Q: What does RPBE//rev-vdW-DF2 give for CH₃CH₂I(ads) → CH₃CHI(ads) + H(ads) on Rh(111) at a F precoverage of 9.9 nm⁻² (surface cell area 1.01 nm²) (remark: any barrier to entering the layer is left out)?
A: The apparent activation energy relative to the gas-phase reactant is 0.73 eV.

Q: What does rev-vdW-DF2 give for the reaction Ru(MeCp)2* → Ru(cyclo[C(CH2)CHCHCHCH])(MeCp)* + H* on Ru(0001) precovered with 1.3 (MeCp) per nm² (surface cell area 1.59 nm²) (remark: this method missed its lab check on clean surfaces' barriers; any barrier to entering the layer is left out)?
A: The apparent activation energy relative to the gas-phase reactant is -0.36 eV.